Hf segregant at the Σ11 (113)[1-10] STGB in fcc Ir, most energetically favourable site, 1 impurity atom per 0.86 nm² / DFT (r2SCAN) / d_min(Hf-Ir) at the Hf solute: 2.75 Å / Bader charge of the hafnium solute: 1.88 e / Voronoi volume of the Hf solute: 15.5 Å^3